DFT results

RPBE predicts that P at the coincidence interface of Ir(111) with N-terminated wurtzite AlN(000-1) (one solute atom per 0.77 nm², matched at 4:3 surface cells, rotated by 30°, AlN strained by 1% and 1%) (remark: the same calculation in r2SCAN missed its lab check; an idealized interface, with no sites tried inside the AlN; the fracture surfaces are metastable) has a Rice-Wang change in the work of separation per solute atom (negative if embrittling) (solute on the Ir fracture surface) of -1.78 eV.
PBEsol gives P substituting for Si at the coincidence interface of C54 TiSi2(001) with Ti-terminated TiN(111) (solute density one per 1.38 nm², 7:19 coincidence cell, 4.2° rotation, TiN strained by -3.1% and -3.6%, cell setting with a shortest and c longest) (remark: the same calculation in r2SCAN missed its lab check; an idealized interface, with no sites tried inside the TiN; the host has moments that may be an artifact; the interface was relaxed in a higher electronic state; the conductor would break within itself first) a Rice-Wang change in the work of separation per solute atom (negative if embrittling) (solute on the TiN fracture surface) of -0.13 eV.